Computed values

ordered BeTe0.25Se0.75 (space group P-43m) / vdW-DF-cx / magnetization M 0.00 Bohr magnetons per atom
BaBePH (space group P3m1) / r2SCAN+rVV10 / magnetization M 0.00 Bohr magnetons per atom
CuI (space group P4/nmm) / HSE06+D3 / magnetization M 0.00 Bohr magnetons per atom
niobium diarsenide (space group C2/m) / r2SCAN+rVV10 / magnetization M 0.00 Bohr magnetons per atom
TiTa3B4 (space group Amm2) / DFT (r2SCAN) / magnetization M 0.00 Bohr magnetons per atom
VNiPd6 (space group Pm) / DFT (r2SCAN) / magnetization M 0.04 Bohr magnetons per atom
TmAgPo2 (space group P-421m) / r2SCAN+rVV10 (remark: 4f moments left out) / magnetization M 0.00 Bohr magnetons per atom
NaVN2 (space group P41212) / DFT (r2SCAN) / magnetization M 0.00 Bohr magnetons per atom
ThZrIr2Sb2 (space group P21/m) / r2SCAN+D4 / magnetization M 0.00 Bohr magnetons per atom
Hf2ON2 (space group Iba2) / DFT (r2SCAN) / magnetization M 0.00 Bohr magnetons per atom
lanthanum thorium nitride (La3ThN4) (space group Pm-3m) / DFT (PBE) / magnetization M 0.00 Bohr magnetons per atom
intermetallic LiPdIn2 (space group Fm-3m) / r2SCAN+rVV10 / magnetization M 0.00 Bohr magnetons per atom